Simulation summary

| Compound | Symmetry | Functional | Result | lab value |
|---|---|---|---|---|
| Ag1 As1 S2 | Pc, no. 7 | DFT-PBE | density 4.76 g/cm³; cohesive energy 3.00 eV/atom | Ag1 As1 S2 (smithite, C2/c): density = 4.9 g/cm³ |
| yttrium rhodium hydride YRh2H6 | C2/m, no. 12 | DFT-r2SCAN | density 6.19 g/cm³; energy above competing phases 21 meV/atom; cohesive energy 3.61 eV/atom; states at Fermi level 0.09 per eV per atom | - |